DFT results

Q: What does r2SCAN+rVV10 shifted to the HSE06 gap give for PtC₁₀N₂H₈Cl₄ (No. 2)?
A: The refractive index at 589 nm at 48° to the c axis is 1.68, the index of refraction at 25° to the b-axis for a wavelength of 589 nm is 1.91 and the refractive index at 589 nm at 43° to the c axis is 2.12.

Q: What does r2SCAN+U shifted to the HSE06 gap give for La₂MnCrO₆ (No. 2)?
A: The index of refraction at 42° to the b-axis for a wavelength of 589 nm is 2.20, the refractive index at 589 nm at 22° to the c axis is 2.28 and the refractive index at 589 nm for light polarized at 39° to a is 2.29.

Q: What does r2SCAN+U shifted to the HSE06 gap give for Sr₂UZrO₆ (No. 14)?
A: The refractive index at 589 nm at 14° to the c axis is 2.04, the refractive index along the b axis at 589 nm is 2.05 and the refractive index at 589 nm for light polarized at 49° to a is 2.06.

Task: estimate the r2SCAN+rVV10 shifted to the HSE06 gap result for RbPo (No. 55).
Answer: index of refraction along a at a wavelength of 589 nm 2.47, refractive index along the b axis at 589 nm 3.36 and index of refraction for c-polarized light (589 nm) 2.28

Task: estimate the r2SCAN+U shifted to the HSE06 gap result for hexagonal FeInO3 (P63/mmc).
Answer: refractive index at 589 nm (E ⊥ c) 2.20 and index of refraction for c-polarized light (589 nm) 2.21

Q: What does r2SCAN+rVV10 shifted to the HSE06 gap give for C₁₄H₂₁NO₃Si (No. 2)?
A: The refractive index at 589 nm at 44° to the c axis is 1.56, the refractive index at 589 nm for light polarized at 23° to a is 1.79 and the refractive index at 589 nm at 53° to the c axis is 1.87.

Q: What does r2SCAN shifted to the HSE06 gap give for TbBe3P3 (R-3)?
A: The refractive index at 589 nm (E ⊥ c) is 4.06 and the index of refraction for c-polarized light (589 nm) is 4.80.

Q: What does r2SCAN shifted to the HSE06 gap give for Pr2Ta3O8Se2 (Pnnm)?
A: The index of refraction along a at a wavelength of 589 nm is 2.40, the refractive index along the b axis at 589 nm is 2.49 and the index of refraction for c-polarized light (589 nm) is 2.78.

Q: What does r2SCAN+rVV10 shifted to the HSE06 gap give for LaPSe (No. 62)?
A: The index of refraction along a at a wavelength of 589 nm is 3.42, the refractive index along the b axis at 589 nm is 3.67 and the index of refraction for c-polarized light (589 nm) is 3.41.

Task: estimate the r2SCAN+U shifted to the HSE06 gap result for MgMn₄Si₈O₂₂ (No. 2).
Answer: refractive index at 589 nm for light polarized at 32° to a 0.25, index of refraction at 45° to the b-axis for a wavelength of 589 nm 1.66 and index of refraction at 51° to the b-axis for a wavelength of 589 nm 1.71

Task: estimate the r2SCAN+U+rVV10 shifted to the HSE06 gap result for PbFeBr₅ (No. 15).
Answer: refractive index at 589 nm for light polarized at 12° to a 2.23, refractive index along the b axis at 589 nm 2.29 and refractive index at 589 nm at 18° to the c axis 2.37

As measured, CaSO4 (Cmcm) has a refractive index of 1.57 (anhydrous) and a refractive index of 1.57 (anhydrite).
Q: What does r2SCAN shifted to the HSE06 gap give for anhydrite (CaSO₄)?
A: The index of refraction along a at a wavelength of 589 nm is 1.62, the refractive index along the b axis at 589 nm is 1.66 and the index of refraction for c-polarized light (589 nm) is 1.62.

Q: What does r2SCAN+U shifted to the HSE06 gap give for Na₂MnP₂O₇ (No. 2)?
A: The refractive index at 589 nm at 28° to the c axis is 1.60, the index of refraction at 42° to the b-axis for a wavelength of 589 nm is 1.61 and the refractive index at 589 nm for light polarized at 23° to a is 1.62.

Q: What does r2SCAN+U shifted to the HSE06 gap give for NaUBr5 (C2/c)?
A: The refractive index at 589 nm at 55° to the c axis is 1.79, the refractive index along the b axis at 589 nm is 1.86 and the refractive index at 589 nm for light polarized at 30° to a is 1.87.

Q: What does r2SCAN+rVV10 shifted to the HSE06 gap give for PbHoInBr₆ (No. 163)?
A: The refractive index at 589 nm (E ⊥ c) is 2.16 and the index of refraction for c-polarized light (589 nm) is 2.11.

Task: estimate the r2SCAN+rVV10 shifted to the HSE06 gap result for Sn(IO₃)₄ (No. 2).
Answer: refractive index at 589 nm for light polarized at 36° to a 2.01, refractive index at 589 nm at 45° to the c axis 2.12 and index of refraction at 24° to the b-axis for a wavelength of 589 nm 2.18